Task: estimate the r2SCAN on r2SCAN+rVV10 geometries result for the 5-cation-layer free-standing (111) slab of cubic P-43m HfO2 (NH substituted for O on both faces, 2 per face per 44 Å² cell) (remark: not checked against measurements; the film left that phase as it relaxed, and what it became depends on the search; the bare film was held to its symmetry).
Answer: total-energy change per substitution of NH for O on the bare film, with uptake of NH3 and release of H2O (negative when energetically favoured) 0.872 eV